{"compound": "reaction TaCl5* → TaCl4* + Cl* on Al-terminated Al3Ta(110) precovered with 7.2 Cl per nm²", "system": "slab cell with a surface area of 1.4 nm²", "method": "harmonic transition-state theory on rev-vdW-DF2", "remark": "this method missed its lab check on clean surfaces' barriers; the surface itself rearranges; the layer rearranges into a lower form than its reference; the barrier may be far too high, as the path may not begin at the reactant's lowest pose; counts from the reactant's rearranged layer; may include a further rebuilding of the surface; DFT didn't follow the whole path; may be too fast, as any rise to the separated fragments isn't counted", "log10 of the forward rate constant in s⁻¹ (200 °C)": -1.2, "log10 of the forward rate constant in s⁻¹ (300 °C)": 1.1, "log10 of the forward rate constant in s⁻¹ (400 °C)": 2.7}
{"compound": "N1 W2", "space_group": "I4_1/amd, No. 141", "method": "PBEsol + non-self-consistent spin-orbit coupling on rescaled r2SCAN geometries", "remark": "not checked against measurements", "bulk ballistic conductance per area at 300 K (along [100]) [×10¹⁵ S/m²]": 0.890}
{"compound": "S/NiSi(010) (coverage 10.6 atoms nm⁻², clean starting surface, Pnma cell with b shortest)", "system": "reaction H2S(g) → S(surface) + H2(g), 1.13 nm² slab cell", "method": "rev-vdW-DF2//r2SCAN+rVV10", "remark": "not checked against measurements; a rebuilt layer, which a real surface needn't reach; the starting surface has a lower form", "mean reaction energy (from zero up to this coverage) [eV]": -1.17}
{"compound": "Hf1 O2", "space_group": "Pca2_1, No. 29", "system": "Zr_Hf–F_O center, charge 0, spin 1/2, on the O site with 3 Hf at a mean 2.10 Å, about C1 symmetry, nucleus: Hf with 7 O at 2.05 to 2.20 Å, 3.35 Å from the atom with the most spin", "method": "HSE06", "remark": "hardly checked against measurements for such a metal; the electron may be partly the host's own; the isotropic part lacks core polarization", "principal ¹⁷⁷Hf hyperfine value (smallest in size) [MHz]": -3.81, "principal ¹⁷⁷Hf hyperfine value (middle in size) [MHz]": -5.85, "principal ¹⁷⁷Hf hyperfine value (largest in size) [MHz]": -7.14}
{"compound": "the reaction CHOH* → CH* + OH* on Al/Cu-terminated η2-CuAl(001) (axes b < c < a)", "method": "r2SCAN+rVV10//rev-vdW-DF2", "remark": "the same calculation in rev-vdW-DF2 missed its lab check", "activation barrier from the adsorbed reactant [eV]": 0.27}
{"compound": "luzonite Ga3AlAs4", "space_group": "P-43m", "system": "Au on Al's site, an ordered alloy", "method": "HSE06", "emission width at 300 K (electron capture at charge -1) [eV]": 0.23}
{"compound": "Al diffusion along the Σ19 (116)[1-10] symmetric tilt grain boundary in bcc Mo", "method": "r²SCAN", "remark": "this method missed its lab check; may depend on the cell's width; a lower path may exist", "migration barrier of the pair of substitutional Al and a vacancy on Mo sites (along [33-1]) [eV]": 2.73}
{"compound": "low-density a-InGaZnO4 model with ρ = 5.53 g·cm⁻³", "system": "O atom (bonded to 1 In, 1 Ga and 2 Zn; 3.92 Å from the defect) at an O vacancy with one H 4.3 Å away (charge +1; as H on metal; the missing O was bonded to 3 Ga and 1 Zn; the metals nearest to the vacant site are Ga at 2.1 Å, Zn at 2.2 Å, Ga at 2.4 Å, Ga at 2.5 Å and Ga at 3.1 Å)", "method": "LAK on r2SCAN geometries", "remark": "such values missed their lab check; a learned potential made the glass; the structure isn't a minimum in HSE06", "quadrupole coupling C_Q of ¹⁷O [MHz]": -1.82}
{"compound": "reaction Ru(CH2CHCH2)2(cod)* + O* → Ru(cyclo[CCH2CH2CHCHCH2CH2CH])(CH2CHCH2)2* + OH* on Ru(0001) precovered with 7.5 O per nm²", "system": "1.59 nm² cell, cod: 1,5-cyclooctadiene", "method": "harmonic transition-state theory on RPBE//rev-vdW-DF2", "remark": "the barrier may be too high, as the path starts above the reactants' lowest state; may be too fast, as any rise to the separated fragments isn't counted", "log10 of the forward rate constant in s⁻¹ (200 °C, per site at unit coverages)": -14.6, "log10 of the forward rate constant in s⁻¹ (300 °C, per site at unit coverages)": -9.9, "log10 of the forward rate constant in s⁻¹ (400 °C, per site at unit coverages)": -6.6}
{"compound": "α-cristobalite SiO2(101) with 4.9 single silanols per nm²", "system": "C atom (in C2H5Cl3W; bonded to 3 H and C) of the adsorbed product of the step O-WCl4* + BEt3 → O-WEtCl3* + BEt2Cl (earlier: WCl5 binds at O-H and loses Cl as HCl), coverage 0.61 per nm²", "method": "HSE06 ΔSCF on r2SCAN+rVV10 geometries", "remark": "its lab check passed, but had no case like this; the product may have lower forms", "core-level C 1s binding energy (from the vacuum level of the adsorbate-free surface, calibrated to one measured line) [eV]": 290.29}
{"compound": "added carbon atom in amorphous Ti42C17N41", "system": "ensemble average over cells, tunneling effects ignored", "method": "RPBE + harmonic transition-state theory on rescaled r2SCAN geometries and vibrations", "remark": "not checked against measurements; the glass itself settled at a site, which makes this unsure; a most stable site has a host atom moved to another place, and a lower one may have been missed; an unconverged hop may be higher; the glass itself settled at a saddle, which makes this unsure; one hop may have a higher saddle; exchange with the host's own atoms wasn't searched, and may be easier; for H in metallic glasses such barriers are mostly above the measured ones; a learned potential made the glass; may be off by several orders of magnitude", "log10 of the diffusivity in m²/s (25 °C)": -56.0, "log10 of the diffusivity in m²/s (100 °C)": -46.1, "log10 of the diffusivity in m²/s (400 °C)": -28.6}
{"compound": "amorphous Ga-Zn oxide (Ga:Zn = 1:5)", "system": "Zn atom (bonded to 4 O; 3.00 Å from the defect) at an O vacancy (charge +2; the missing O was bonded to 4 Zn; nearest metals Zn at 2.1 Å, Zn at 2.4 Å, Zn at 2.6 Å, Zn at 3.0 Å and Ga at 3.2 Å)", "method": "r²SCAN", "remark": "not checked against measurements; a learned potential made the glass; includes a lasting rearrangement of the glass; without the cell's charged background, about 0.2 eV higher per unit of positive charge; with the core hole its sign may differ", "initial-state Zn 1s binding-energy shift (relative to its element's mean in the defect-free film) [eV]": 0.65, "initial-state Zn 1s binding-energy shift (relative to the same atom without the defect) [eV]": 0.38}
{"compound": "Ti-doped t-ZrO2 (P42/nmc, 12.5% Ti on cation sites)", "system": "film constrained in plane to the (001) net of the polar phase, biaxially strained by -2%, own lowest-energy orientation, alloy modeled by one Zr28Ti4O64 SQS", "method": "HSE06 on r2SCAN+rVV10 geometries", "remark": "not checked against measurements", "highest filled level relative to the polar Pca21 film's (aligned at the anions) [eV]": -0.10, "lowest empty level relative to the polar Pca21 film's (aligned at the anions) [eV]": 0.09}
{"compound": "hydroxylated α-Al2O3(0001) with 15.3 bridging OH per nm²", "system": "reaction O-InMe2* + H2O → O-InMe(OH)* + CH4 (co-reactant's ligand exchange; following O-H* + InMe3 → O-InMe2* + CH4; the grafted In is bonded to one O and one OH of the surface), A_cell = 1.37 nm²", "method": "RPBE//r2SCAN+rVV10", "remark": "r2SCAN+rVV10 missed its lab check on barriers", "activation barrier (from the adsorbed state) [eV]": 0.99, "transition-state energy (relative to the separated reactants) [eV]": 0.71, "reverse barrier (from the adsorbed products) [eV]": 1.38}
{"compound": "bare rutile TiO2(110)", "system": "ordered monolayer of the carboxylic acid C12H25NO2 (R-COOH → RCOO* + H*, R = 11-aminoundecyl, H* on a surface anion), 2.61 molecules per nm², 1 per cell", "method": "r2SCAN+rVV10 on rev-vdW-DF2 geometries", "remark": "not checked against measurements; sensitive to the slab's thickness", "reaction energy per molecule (from the uncoated surface and the gas, negative if favourable) [eV]": -2.85}
{"compound": "Ga1 N1", "system": "N_i–Fe_Ga center, q = -1, S = 3/2, approximate Cs symmetry", "method": "r2SCAN on HSE06 geometries", "net spin on all the Fe atoms [electrons]": 2.86, "net spin on all the Ga atoms [electrons]": 0.07, "net spin on all the N atoms [electrons]": 0.08}
{"compound": "amorphous Ta2O5 with 4.7 OH/nm²", "system": "reaction O-AlMe(OiPr)* + H2O → O-Al(OH)(OiPr)* + CH4 (co-reactant's ligand exchange; following O-H* + AlMe2(OiPr) → O-AlMe(OiPr)* + CH4; the grafted Al is bonded to one O and one OH of the surface), in-plane supercell area 1.27 nm²", "method": "transition-state theory on r2SCAN+rVV10", "remark": "this method missed its lab check on barriers; one patch of a glass that a learned potential made", "log10 of the rate constant of crossing the barrier in s⁻¹ (from the adsorbed state, 300 °C)": 5.4, "log10 of the rate constant of crossing the barrier in s⁻¹ (from the adsorbed state, 400 °C)": 6.5}
{"compound": "reaction Rh(cyclo[CH2CHCHCHCHCH])(MeCp)* → Rh(MeCp)* + cyclo[CH2CHCHCHCHCH]* on Rh(100)", "method": "rev-vdW-DF2", "remark": "this method missed its lab check; a bond is so stretched that an adsorbate may be little more than its pieces; the barrier may be too low, as DFT didn't follow the whole path", "activation barrier from the adsorbed reactant [eV]": 0.36}
{"compound": "h-BN", "system": "V_B–O_N center, at the measured lattice, charge 0, spin 1, about C2v symmetry, nucleus: B with 3 N at 1.44 to 1.45 Å, 3.7 Å from the atom with the most spin, mean of 2 alike, the higher in isotropic coupling's size of 2 such", "method": "HSE06", "remark": "in a test radical the isotropic part was over 25% off the all-electron value", "principal ¹¹B hyperfine value (smallest in size) [MHz]": 3.72, "principal ¹¹B hyperfine value (middle in size) [MHz]": 3.99, "principal ¹¹B hyperfine value (largest in size) [MHz]": 6.08, "core-polarization part of the isotropic ¹¹B hyperfine coupling [MHz]": -0.31}
{"compound": "HfZrO4", "space_group": "Pc", "system": "F on O's site next to N on O's site, polar orthorhombic phase, Hf and Zr in alternate (001) planes, charge -1, spin 1/2, on the O site with 1 Hf and 2 Zr at a mean 2.11 Å and the O site with 2 Hf and 2 Zr at a mean 2.19 Å, about C1 symmetry, nucleus: Hf with 7 O at 2.06 to 2.23 Å, 3.38 Å from the atom with the most spin", "method": "PBEsol on HSE06 geometries", "remark": "hardly checked against measurements for such a metal; the isotropic part lacks core polarization", "isotropic ¹⁷⁷Hf hyperfine coupling a [MHz]": 23.3, "axial ¹⁷⁷Hf hyperfine coupling b (A∥ = a + 2b) [MHz]": -1.00}
{"compound": "interface-adjacent O vacancy in the Al2O3/In0.5Ga0.5As(001) heterostructure with a cation-terminated In0.5Ga0.5As surface", "system": "2.0 Å into the amorphous Al2O3 from interface 1, the upper cation-terminated (001) face of In0.5Ga0.5As against Al2O3, total charge +2, reaction: H in the O vacancy + H on a nearby anion → the vacancy + H2", "method": "r²SCAN", "remark": "one path at one site in one model; only H's modes are counted; not checked against measurements", "zero-point correction to the forward barrier (with hydrogen) [eV]": -0.135, "zero-point correction to the forward barrier (with deuterium) [eV]": -0.095, "zero-point correction to the reverse barrier (with hydrogen) [eV]": 0.070, "zero-point correction to the reverse barrier (with deuterium) [eV]": 0.050, "zero-point correction to the reaction energy (with hydrogen) [eV]": -0.205, "zero-point correction to the reaction energy (with deuterium) [eV]": -0.145}
{"compound": "rutile GeO2", "space_group": "P4_2/mnm, No. 136", "system": "Tc_Ge center, net magnetization 3 μB (q = 0), 2 μB (q = -1)", "method": "DD-r2SCAN + one-dimensional multiphonon theory with HSE06 coupling", "remark": "depends on where the coupling is taken; such values missed their lab check badly, and real capture can be far faster", "direct multiphonon capture cross-section at 300 K (electron capture at charge 0) [cm²]": 5.8e-17}
{"compound": "RuO2", "space_group": "P42/mnm", "system": "interstitial F, another low site, F next to 1 Ru and 6 O, 1.47 Å from the nearest ideal O site", "method": "r²SCAN", "remark": "run without spin, though r2SCAN would give the crystal moments", "vibrational energy ħω of F in the fixed host (lowest of three modes) [meV]": 32, "vibrational energy ħω of F in the fixed host (middle of three modes) [meV]": 50, "vibrational energy ħω of F in the fixed host (highest of three modes) [meV]": 74}
{"compound": "Se1 Zn1", "system": "H_i–H_i center, charge 0, atom: Se with 4 Zn at 2.44 to 2.49 Å, 2.9 Å from the defect", "method": "r2SCAN ΔSCF", "remark": "such values missed their lab check, which had only other elements", "core-level Se 3d binding-energy shift (relative to the perfect crystal) [eV]": -0.07, "initial-state part of the Se 3d shift (relative to the perfect crystal) [eV]": -0.06, "final-state (screening) part of the Se 3d shift (relative to the perfect crystal) [eV]": -0.01}